Simulation summary

1. clean TiN(100) surface, reaction Ir(acac)3 → IrC5H7O2* + C5H7O2* + C5H7O2* (in which further bonds part too; Ir(acac)3 = tris(acetylacetonato)iridium), surface cell area 1.78 nm², p = 10 Pa: transition-state theory on r²SCAN+rVV10 (remark: this method missed its lab check on sticking probabilities; a structure isn't fully relaxed) log10 of the reaction probability at 250 °C 0.0